DFT results

1. outward N migration at the Si-terminated MoSi2(10-11) surface (hexagonal phase), 9.8 at./nm² of adsorbed N (7 per simulation cell), weakest-bound atom migrating from the deeper (2.15–4.3 Å) to the shallower (≤ 2.15 Å) subsurface region, most stable site in each, others as surface spectators: RPBE on rescaled rev-vdW-DF2 geometries (remark: not checked against measurements; the layer reconstructs the surface, and other reconstructions may be lower; a whole plane shifted sideways, so it may depend on the slab's size; not the effective barrier, as the route passes a lower minimum that would trap the atom) saddle-point energy relative to the initial site, ZPE not included 0.23 eV